First-principles data

WCo7 (space group Fm-3m) | r2SCAN meta-GGA | ħω_p (intraband, unscreened) 4.33 eV | lowest plasmon frequency 12.10 eV | −ε′/ε″ (633 nm) 0.13 | solar energy absorption of an opaque layer 33 % | visible transmittance T_vis at a film thickness of 10 nm 10 % | absorptive part ε_2 of the interband dielectric function averaged from 800 to 2500 nm 58
ordered Ta0.5Nb0.5Mo3 (space group P4/mmm) | r2SCAN meta-GGA | DOS at the Fermi level 0.53 per eV per atom
CaMgSi2O6 (space group C2/c) | r2SCAN meta-GGA | stiffness matrix element C44 67.0 GPa | stiffness matrix element C55 42.4 GPa | stiffness matrix element C66 61.8 GPa | stiffness matrix element C15 28.4 GPa | stiffness matrix element C25 8.3 GPa | stiffness matrix element C35 13.8 GPa
TiAlSb (space group I4/mmm) | r2SCAN meta-GGA | barycentre of the filled part of the Sb 5p band referenced to the Fermi energy -4.16 eV
NaBaNbSe4 (space group P2_1/m) | r2SCAN+rVV10 | volume per atom 29.9 Å³ per atom
VFeRuGa (space group F-43m) | r2SCAN meta-GGA | formation energy per atom -0.31 eV atom⁻¹
V4SiTe4S4 (space group F-43m) | r2SCAN meta-GGA | ⟨V_Bader⟩(V) 10.5 Å³ | ⟨V_Bader⟩(Si) 16.4 Å³ | ⟨V_Bader⟩(Te) 33.7 Å³ | ⟨V_Bader⟩(S) 28.3 Å³
Mn4Se2S3 (space group C2/m) | r2SCAN meta-GGA | ⟨V_Bader⟩(Mn) 11.0 Å³ | ⟨V_Bader⟩(Se) 28.4 Å³ | ⟨V_Bader⟩(S) 23.3 Å³
Sr2Pd3CuSi2 (space group P3m1) | r2SCAN meta-GGA | spectral width of the indefinite-permittivity range 0.83 eV | absorptive part ε_2 of the interband dielectric function averaged from 800 to 2500 nm 9.0
Cu2Co3O8 (space group P-1) | r2SCAN+U | E_hull 116 meV atom⁻¹ | crystallographic density D_x 6.10 g/cm3
Y6Ga2S (space group P2_1/c) | r2SCAN meta-GGA | stiffness matrix element C44 47.6 GPa | stiffness matrix element C55 32.8 GPa | stiffness matrix element C66 40.3 GPa | stiffness matrix element C15 -0.2 GPa | stiffness matrix element C25 -3.5 GPa | stiffness matrix element C35 6.9 GPa
Sr3MgGe2 (space group Ibam) | r2SCAN with spin–orbit coupling | valence-band spin splitting 0.00 meV | linear spin-splitting coefficient for holes 0.00 eV Å | conduction-electron spin splitting 0.00 meV | spin-splitting strength α in the conduction band 0.00 eV Å
ScZnIn (space group Imm2) | r2SCAN meta-GGA | DOS at the Fermi level 0.49 per eV per atom
Rb5LaO4 (space group Pmmn) | r2SCAN+rVV10 | average net Bader charge per Rb atom 0.79 e | average net Bader charge per La atom 1.89 e | average net Bader charge per O atom -1.46 e
CrAm2SbO7 (space group Imma) | r2SCAN+U shifted to the HSE06 gap | refractive index along the a axis at 589 nm 2.35 | index of refraction along b at a wavelength of 589 nm 2.25 | refractive index along the c axis at 589 nm 2.29
Sc3C2Sb (space group P6_3/mmc) | r2SCAN meta-GGA | formation energy per atom -0.73 eV atom⁻¹
FrFeTe2 (space group Immm) | r2SCAN+rVV10 | electron density-of-states effective mass 1.9 m₀ | effective density of states at the conduction band edge at 300 K 6.7e+19 cm^-3 | energy distance to the next-lowest conduction band with the same spin orientation 0.07 eV | effective hole mass 0.81 m₀ | density of states effective mass of holes 1.6 m₀ | valence band effective density of states N_v at 300 K 4.9e+19 cm^-3
LuPtP (space group P-6m2) | r2SCAN meta-GGA | V_zz at the Lu nucleus 1.96 ×10²¹ V/m² | Lu-site field-gradient asymmetry parameter 0.00 | size of the Lu NMR quadrupolar coupling C_Q 166 MHz | frequency of the uppermost Lu NQR line 35.5 MHz | V_zz at the P nucleus -4.10 ×10²¹ V/m² | P-site field-gradient asymmetry parameter 0.00
Cu2CdGeTe2Se2 (space group Fmm2) | HSE06 hybrid DFT | theoretical smallest direct gap 0.62 eV | bandgap calculated with spin–orbit coupling (SOC) 0.50 eV | theoretical lowest direct energy gap with spin–orbit effects 0.50 eV
K3Sc2AlSe6 (space group C2/m) | r2SCAN+rVV10 shifted to the HSE06 gap | zero-frequency electronic refractive index 2.41 | electronic contribution to the dielectric constant 5.79 | refractive index n (λ = 589 nm) 2.61 | birefringence in the long-wavelength limit 0.180 | birefringence at 589 nm 0.293 | optical absorption edge at 1 μm⁻¹ (direct transitions only) 2.69 eV
V5Cr4Ga (space group P4/mmm) | r2SCAN meta-GGA | ⟨V_Bader⟩(V) 11.6 Å³ | ⟨V_Bader⟩(Cr) 14.0 Å³ | ⟨V_Bader⟩(Ga) 16.5 Å³
Zn3Sn (space group P-1) | r2SCAN meta-GGA (remark: metallic, and in good metals electrons carry most of the heat) | B/G 1.99 | longitudinal sound velocity 3.78 km/s | transverse elastic wave velocity v_t 2.07 km/s | average acoustic velocity 2.31 km/s | Θ_D 257 K | minimal lattice thermal conductivity (k_min) 0.61 W/m-K
C15H20O2 (space group Cc) | r2SCAN+rVV10 | average net Bader charge per C atom 0.11 e | average net Bader charge per H atom 0.03 e | average net Bader charge per O atom -1.20 e
BaTi3Bi4 (space group Fmmm) | r2SCAN+rVV10 | DOS at the Fermi level 0.34 per eV per atom